Computed values

## diffusion of P toward the bulk at the Ni/Si-terminated NiSi(111) surface, b < a < c convention, P at 1.3 atoms/nm², from its ground-state adsorption site into its ground-state site within 2.15 Å
r2SCAN+rVV10 + harmonic transition-state theory on rescaled rev-vdW-DF2 geometries and vibrations results
remark: not checked against measurements; the saddle leads to a state with a displaced host atom
log10 of the rate constant in s⁻¹ (200 °C): -26.4
log10 of the rate constant in s⁻¹ (300 °C): -19.6
log10 of the rate constant in s⁻¹ (400 °C): -14.8

## gas-phase ion-pair formation e⁻ + SnCl(NMe2)2 → SnCl(NMe2)⁻ + NMe2⁺ (rearranged) + e⁻
B2GP-PLYP-D3(BJ)//ωB97X-D3(BJ) results
remark: not checked against measurements
thermochemical threshold energy at 0 K: 5.60 eV

## galena (PbS), silver interstitial
r2SCAN+rVV10 results
distance from the Ag atom to its nearest neighbour, S (charge +1): 2.60 Å

## nonpolar Pbcn phase of Hf0.5Zr0.5O2 with 6.25% cation-site La and 3.12% anion-site H substitution, σ = 0, single SQS configuration, Hf15Zr15La2O62H2
r2SCAN+rVV10 results
effective coordination number of La: 6.7
mean bond length of La: 2.380 Å
effective coordination number of Hf: 5.8
mean bond length of Hf: 2.084 Å
effective coordination number of Zr: 5.7
mean bond length of Zr: 2.090 Å

## Al2Cu (space group I4/mcm), antimony diffusion via vacancies, substituting for Al, as a complex with a vacant Al site
PBEsol on r2SCAN geometries results
remark: not checked against measurements; an upper bound; activation energies built on it missed their lab check
migration barrier (along [001]): 0.75 eV
upper bound on the migration barrier (within the (110) plane): 0.76 eV
upper bound on the migration barrier (in all three dimensions): 1.08 eV
top of the highest hop in which the guest moves (above the lowest guest-vacancy pair): 0.71 eV

## Al(CH3)Cl2 on the Al-terminated (10-11) surface of Ni2Al3
rev-vdW-DF2 results
zero-point energy change on adsorption: 0.01 eV
net Bader charge on the adsorbate: -1.25 e
work function change on adsorption (one adsorbate per 1.21 nm²): 0.31 eV
highest harmonic wavenumber of the adsorbate: 3012 cm-1

## bare monoclinic-phase ZrO2 (-111) substrate, Cl atom (bonded to Cl, and to Zr of the surface) of intact adsorbed Cl2, 0.75 nm⁻² coverage
r2SCAN ΔSCF on r2SCAN+rVV10 geometries results
remark: not checked against measurements; at best metastable, as a reacted form is lower; less sure, as electrons probably drifted into a level that the hole pulls down
core-level Cl 2p3/2 binding-energy shift (relative to Cl bonded to Cl in gaseous Cl2): -1.83 eV
final-state (screening) part of the Cl 2p3/2 shift (relative to Cl bonded to Cl in gaseous Cl2): -2.64 eV

## rhombohedral AlLaO3, nitrogen–nitrogen defect pair (N_{O}–N_{O}), charge +1, C1 symmetry, atom: the other of the defect's two N, with 1 N, 1 Al and 2 La as neighbours
r²SCAN results
single-atom (Einstein) wavenumber (stiffest axis, with all other atoms held): 754 cm-1
single-atom (Einstein) wavenumber (middle axis, with all other atoms held): 594 cm-1
single-atom (Einstein) wavenumber (softest axis, with all other atoms held): 508 cm-1

## amorphous In-Ga-Zn oxide (In:Ga:Zn = 4:1:1), O atom (bonded to 2 In and 1 Ga; 2.60 Å from the defect) at an O vacancy holding two H (charge +2; as one H on metal and a hydroxyl; the missing O was bonded to 3 In and 1 Zn; nearest metals In at 2.1 Å, In at 2.3 Å, Zn at 2.3 Å, In at 2.6 Å and Ga at 3.3 Å)
r²SCAN results
remark: such values missed their lab check; a learned potential made the glass
quadrupole coupling C_Q of ¹⁷O: 3.41 MHz
field-gradient asymmetry η: 0.48

## bare Ir(111), band of the umbrella of CH3 bonded to Ir (one mode per cell) at the reacting site after the step Pt(MeCp)Me3 → Pt(MeCp)Me2* + Me*, 1.0 nm² cell
rev-vdW-DF2 results
remark: not checked against measurements; other bonds also changed, which the equation doesn't show; the product may have lower forms
infrared intensity (per cell, field normal to the surface): 0.4 km/mol

## adsorbate-free β-Si3N4(0001), Ru atom (bonded to 7 C, and to N and Si of the surface) of intact adsorbed Ru(EtCp)2, 0.67 nm⁻² coverage
r2SCAN ΔSCF on r2SCAN+rVV10 geometries results
remark: not checked against measurements; the surface is metastable, as it has a lower form; partly dissociated, with a bond stretched by over 18%; less sure for a transition metal in a compound
core-level Ru 3d5/2 binding-energy shift (relative to Ru bonded to 10 C in gaseous Ru(EtCp)2): 0.99 eV
initial-state part of the Ru 3d5/2 shift (relative to Ru bonded to 10 C in gaseous Ru(EtCp)2): 2.39 eV
final-state (screening) part of the Ru 3d5/2 shift (relative to Ru bonded to 10 C in gaseous Ru(EtCp)2): -1.40 eV

## non-crystalline In–Ga–Zn oxide with [In]:[Ga]:[Zn] = 1:4:1, O atom (neighbours Ga at 1.82 Å (which has 5 O), Zn at 1.92 Å (4 O), Zn at 2.03 Å (5 O)), quenched, defect-free, sample ID 5, 1 eV broadening applied, energy calibrant: measured ZnO peak
LAK with a full core hole on r2SCAN geometries results
remark: not checked against measurements; a learned potential made the glass
peak cross-section of the O K-edge absorption (1st of 2 peaks): 1.15 Mb
peak cross-section of the O K-edge absorption (2nd of 2 peaks): 0.72 Mb

## P_Ta in a-Ta50N32O18, mean of the per-site values
RPBE on r2SCAN geometries results
remark: not checked against measurements; a learned potential made the glass; other atoms move most in some hops; some hops differ from the host atom's; only 2 sites gave a value; sites were chosen for an easy hop of the host's atom
activation energy of the vacancy hop relative to Ta's own (barrier difference less binding): 0.75 eV

## HfO4Si (space group I4_1/amd), Fe_{i} diffusion, path: the lowest for long-range travel along one line, charge 0
DD-r2SCAN results
remark: the supercell may bias an open shell's anisotropy; not checked against measurements
lowest principal value of the saddle's elastic dipole less the ground state's orientation average (positive if it expands the crystal): 1.1 eV
middle principal value of the saddle's elastic dipole less the ground state's orientation average (positive if it expands the crystal): 3.3 eV
highest principal value of the saddle's elastic dipole less the ground state's orientation average (positive if it expands the crystal): 4.3 eV

## theta-Al2O3, hafnium–silicon defect pair (Hf_{Al}–Si_{Al}), charge -1, spin 1/2, on the Al site with 4 O at a mean 1.77 Å and the Al site with 6 O at a mean 1.93 Å, about Cs symmetry, nucleus: Al with 4 O at 1.76 to 1.81 Å, 2.98 Å from the atom with the most spin, mean of 2 alike
DD-PBE0 on HSE06 geometries results
quadrupole coupling eQVzz/h of ²⁷Al: -5.58 MHz
net spin on the atom (in its Voronoi cell): 0.162 electrons

## amorphous In-Ga-Zn oxide (In:Ga:Zn = 5:1:6), O atom (bonded to 1 Ga and 2 Zn at 1.84 to 1.98 Å), defect-free, quenched sample 6
r²SCAN results
remark: such values missed their lab check; a learned potential made the glass
quadrupole coupling C_Q of ¹⁷O: 5.15 MHz
field-gradient asymmetry η: 0.81